Computed values

Within GGA-PBEsol, the band of the Hf-N stretch of NH2 bonded to Hf (mixed with the motion of the slab's own bonds; one mode per cell) at the reacting site after the step O-HfCl3* + NH3 → O-HfCl2(NH2)* + HCl (earlier: HfCl4 binds at O-H and loses Cl as HCl) on hydroxylated α-cristobalite SiO2(101) (single silanols, 4.9 OH/nm²) (1.6 nm² cell) (remark: not checked against measurements; another conformer than in r2SCAN+rVV10; the product may have lower forms; less sure, as it couples to atoms that were held; rough, from few k-points) is found to have an infrared band strength per cell, summed over the two in-plane axes of 13 km/mol.
The band of the Si-H stretch of SiH bonded to Ge and two Si (one mode per cell) at the reacting site after the step SiH2* → SiH* + H* (bridging neighbouring atoms of two dimers in one row (Ge and Ge)) on otherwise clean Si(001)-2×1 (2.4 nm² cell) was studied in GGA-PBEsol (remark: not checked against measurements; the product may have lower forms; rough, from few k-points), where its infrared band strength per cell, summed over the two in-plane axes equals 7.7 km/mol.